Calculations on substitutional platinum on the iron site (Pt_Fe) in cubic Fe2Al3Si (space group Fd-3m) (1 in 8) with optB88-vdW yield a DOS within ~0.4 eV of E_F of 0.562 states/eV per atom, a total spin moment m_s of the cell of 0.018 μ_B and a largest atomic spin magnetic moment of 0.004 μ_B.

Calculations on substitutional scandium on the uranium site (Sc_U) in tetragonal UAsSb (space group P4/nmm) (1 in 8) with LDA yield a DOS within ~0.4 eV of E_F of 1.813 states/eV per atom, a spin polarization around the Fermi energy of 11.17 %, a total spin moment m_s of the cell of 1.964 μ_B and a largest atomic spin magnetic moment of 1.560 μ_B.

With r²SCAN+D3(BJ), we obtain for monoclinic PtPdTe4 (space group C2/m) a DOS within ~0.4 eV of E_F of 0.412 states/eV per atom.

Calculations on a neutral native platinum interstitial (Pt_i) in tetragonal Mg12PtIn3 (space group P4/mmm) (32-atom cell) with AM05 yield a DOS within ~0.4 eV of E_F of 0.403 states/eV per atom.